First-principles data

When an adlayer of Al(CH3) on Ru(10-11) (0.93 nm² cell) is calculated with optB88-vdW//rev-vdW-DF2 (remark: not checked against measurements), the mean formation energy per adsorbate (9.7 per nm², against Al(s), CH4(g) and H2(g)) is -1.24 eV and the mean formation energy per adsorbate (10.8 per nm², against Al(s), CH4(g) and H2(g)) is -1.03 eV.
When layer of P adatoms on the (211) surface of Rh (1.07 nm² surface supercell) is calculated with optB88-vdW//rev-vdW-DF2, the mean formation energy per adsorbate (13.1 per nm², against PH3(g) and H2(g)) is -1.45 eV.
We ran rev-vdW-DF2 on the F(ads) layer on the Mo/Si-terminated (110) facet of tetragonal MoSi2 (1.25 nm² surface supercell) (remark: not checked against measurements; at best metastable in rev-vdW-DF2) and found that its mean formation energy per adsorbate (16.8 per nm², against F2(g)) is -3.17 eV.
When CH2CHCH2 adlayer on the Mo(111) surface (1.2 nm² surface supercell) is calculated with optB88-vdW//rev-vdW-DF2 (remark: a forced packing, past saturation), the mean formation energy per adsorbate (6.7 per nm², against CH4(g) and H2(g)) is 2.59 eV.
When an adlayer of (CH3)3CN on Al-terminated Al3Ta(110) (1.4 nm² cell) is calculated with optB88-vdW//rev-vdW-DF2 (remark: not checked against measurements), the mean formation energy per adsorbate (0.7 per nm², against CH4(g), NH3(g) and H2(g)) is 1.38 eV, the mean formation energy per adsorbate (1.4 per nm², against CH4(g), NH3(g) and H2(g)) is 1.34 eV, the mean formation energy per adsorbate (2.2 per nm², against CH4(g), NH3(g) and H2(g)) is 1.49 eV, the mean formation energy per adsorbate (2.9 per nm², against CH4(g), NH3(g) and H2(g)) is 1.57 eV, the mean formation energy per adsorbate (3.6 per nm², against CH4(g), NH3(g) and H2(g)) is 1.82 eV and the mean formation energy per adsorbate (4.3 per nm², against CH4(g), NH3(g) and H2(g)) is 2.08 eV.
When oxygen adatom layer on the silicon-terminated (111) surface of TiSi2 in the C54 structure (1.36 nm² surface supercell) is calculated with RPBE//rev-vdW-DF2 (remark: not checked against measurements), the mean formation energy per adsorbate (0.7 per nm², against O2(g)) is -3.10 eV.
When CH3O adlayer on the Cu(111) surface (0.9 nm² surface supercell) is calculated with rev-vdW-DF2 (remark: a forced packing, past saturation), the mean formation energy per adsorbate (12.2 per nm², against CH4(g), H2O(g) and H2(g)) is 1.87 eV.
When an adlayer of CH2CHCH2 on Si-terminated CoSi2(111) (1.12 nm² cell) is calculated with rev-vdW-DF2 (remark: not checked against measurements), the mean formation energy per adsorbate (0.9 per nm², against CH4(g) and H2(g)) is 2.45 eV, the mean formation energy per adsorbate (1.8 per nm², against CH4(g) and H2(g)) is 2.48 eV, the mean formation energy per adsorbate (2.7 per nm², against CH4(g) and H2(g)) is 2.56 eV and the mean formation energy per adsorbate (3.6 per nm², against CH4(g) and H2(g)) is 2.63 eV.
We ran r2SCAN+rVV10//rev-vdW-DF2 on Ir adatoms on an Ir(211) slab (1.09 nm² surface supercell) (remark: not checked against measurements; at best metastable in rev-vdW-DF2; lies above a mixture of thinner and denser layers in rev-vdW-DF2) and found that its mean formation energy per adsorbate (17.4 per nm², against Ir(s)) is 0.30 eV.
When adsorbed N atoms on the Si-terminated IrSi(011) facet (b < a < c setting) (1.57 nm² surface supercell) is calculated with RPBE//rev-vdW-DF2 (remark: not checked against measurements; the surface itself rearranges), the mean formation energy per adsorbate (7.6 per nm², against N2(g)) is 1.03 eV.
We ran rev-vdW-DF2 on adsorbed CHC on the Al/Ir-terminated (110) surface of IrAl (1.02 nm² surface supercell) (remark: not checked against measurements) and found that its mean formation energy per adsorbate (1.0 per nm², against CH4(g) and H2(g)) is 2.89 eV, its mean formation energy per adsorbate (2.0 per nm², against CH4(g) and H2(g)) is 2.96 eV, its mean formation energy per adsorbate (2.9 per nm², against CH4(g) and H2(g)) is 3.00 eV, its mean formation energy per adsorbate (3.9 per nm², against CH4(g) and H2(g)) is 3.11 eV, its mean formation energy per adsorbate (4.9 per nm², against CH4(g) and H2(g)) is 3.17 eV and its mean formation energy per adsorbate (5.9 per nm², against CH4(g) and H2(g)) is 3.22 eV.
We ran rev-vdW-DF2 on iodine adatom layer on the Al3Sc(111) surface exposing both aluminum and scandium (1.16 nm² surface supercell) (remark: not checked against measurements) and found that its mean formation energy per adsorbate (6.0 per nm², against I2(g)) is -1.75 eV, its mean formation energy per adsorbate (6.9 per nm², against I2(g)) is -1.68 eV and its mean formation energy per adsorbate (7.7 per nm², against I2(g)) is -1.51 eV.